First-principles data

With DFT (r2SCAN), we obtain for silver subfluoride (Ag2F) [P-3m1] a states at the Fermi level of 0.11 per eV per atom.
With r2SCAN+rVV10 shifted to the HSE06 gap, we obtain for Rb2Zn2AsP [P-6m2, no. 187] a refractive index at 589 nm (across c) of 3.44 and a refractive index at 589 nm (along c) of 2.33.
With hybrid DFT (HSE06), we obtain for NaTl2RuF6 [Fm-3m, no. 225] a calculated band gap of 2.69 eV.
Calculations on Ti2WPd [P4/mmm, no. 123] with DFT (r2SCAN) yield a calculated band gap with spin-orbit coupling of 0.00 eV.
With r2SCAN+rVV10, we obtain for C6H5N2Cl [P-1, no. 2] a mean Bader basin volume (C) of 10.1 Å³, a mean Bader basin volume (H) of 4.9 Å³, a mean Bader basin volume (N) of 18.1 Å³ and a mean Bader basin volume (Cl) of 34.7 Å³.
With r2SCAN+rVV10, we obtain for C4H24B2MgN4 [P21212, no. 18] a mean electron effective mass of 1.10 m_e.
With DFT (r2SCAN), we obtain for Sr2Au3Bi [Fmmm] a volume of 27.8 Å³/atom.
Calculations on Ca3C3Se [P1, no. 1] with DFT (r2SCAN) yield a mean Bader charge (Ca) of 1.46 e, a mean Bader charge (C) of -0.96 e and a mean Bader charge (Se) of -1.50 e.
Calculations on Sc3Mg2Cu [P4/mmm, no. 123] with DFT (r2SCAN) (remark: metallic, and in good metals electrons carry most of the heat) yield a bulk over shear modulus of 1.90, a longitudinal sound speed of 5.57 km/s, a transverse sound speed of 3.10 km/s, a mean sound speed of 3.45 km/s, a Debye temperature of 370 K and a minimum lattice thermal conductivity of 0.85 W/(m K).
Calculations on La2Rh3PdSb4 [P-4m2] with DFT (r2SCAN) yield a resistivity times mean free path along worst axis of 30.0 ×10⁻¹⁶ Ω m².
With DFT (r2SCAN), we obtain for MnFe6P4 [P-6m2, no. 187] an elastic constant (C11) of 244 GPa, an elastic constant (C12) of 128 GPa, an elastic constant (C13) of 98.5 GPa, an elastic constant (C33) of 178 GPa and an elastic constant (C44) of 114 GPa.
Calculations on manganese silicon telluride [P-31c, no. 163] with r2SCAN+rVV10 yield a mean Bader charge (Mn) of 1.01 e, a mean Bader charge (Si) of 0.71 e and a mean Bader charge (Te) of -0.74 e.
With r2SCAN+rVV10, we obtain for Na3PaSn2Te6 [C2/m, no. 12] a mean Bader charge (Na) of 0.85 e, a mean Bader charge (Pa) of 1.90 e, a mean Bader charge (Sn) of 0.77 e and a mean Bader charge (Te) of -1.00 e.
Calculations on bismuth(III) bromide [C2/m, no. 12] with r2SCAN+rVV10 yield a field gradient Vzz (Bi) of 1.82 ×10²¹ V/m², a field gradient's asymmetry (Bi) of 0.10, a quadrupole coupling size (Bi) of 18.6 MHz and a highest NQR line (Bi) of 3.09 MHz.
With DFT (r2SCAN), we obtain for Sr2Pd3Zn2 [C2/m] a quadrupole coupling size (Zn) of 19.7 MHz and a highest NQR line (Zn) of 5.77 MHz.
Measurements on AuSe (β, C2/m) find a band gap of 0.7 eV (bulk). With hybrid DFT (HSE06), we obtain for gold monoselenide [C2/c, no. 15] a calculated band gap of 0.00 eV.
Calculations on Rb2PbPuS4 [P2/m, no. 10] with r2SCAN+rVV10 shifted to the HSE06 gap yield a calculated onset above band gap of 0.35 eV, an onset of direct absorption at 10 per μm of 1.82 eV, a direct absorption at 589 nm of 4.6 per μm and an efficiency of an ideal solar cell 0.5 μm thick by direct absorption of 22.6 %.
Calculations on RbPu3O9 [P-1, no. 2] with r2SCAN+U yield a plasma frequency of 1.52 eV, a rms Fermi velocity of 5.03 ×10⁵ m/s, a resistivity times mean free path of 107 ×10⁻¹⁶ Ω m², a lowest plasma frequency of 0.10 eV, a highest plasma frequency of 2.62 eV and a resistivity times mean free path along best axis of 36.0 ×10⁻¹⁶ Ω m².
With DFT (r2SCAN), we obtain for CaPd9Bi2 [P4/mmm] a permittivity at 633 nm (ε1) of -3.0 and a permittivity at 633 nm (ε2) of 31.
Calculations on LiTlMnCl6 [P312, no. 149] with hybrid DFT (HSE06) yield a sizes of the largest moments within atomic spheres (Mn) of 4.46 μB.
Calculations on CuPdO3 [Cmc21, no. 36] with DFT (r2SCAN) yield a site moments (Cu) of 0.63 μB and a site moments (Pd) of -0.05 μB.
Calculations on tetragonal double perovskite Sr2CdWO6 with DFT (r2SCAN) yield a nearest neighbours (W–O) of 1.92 Å, a nearest neighbours (Cd–O) of 2.24 Å and a nearest neighbours (Sr–O) of 2.58 Å.
With r2SCAN+U, we obtain for CoGaRhO4 [P4122, no. 91] a distance to the next valence band of its spin of 0.01 eV.
Calculations on Tl3CuCd2F9 [C2/m, no. 12] with r2SCAN+U yield a mean Bader charge (Tl) of 0.89 e, a mean Bader charge (Cu) of 1.46 e, a mean Bader charge (Cd) of 1.49 e and a mean Bader charge (F) of -0.79 e.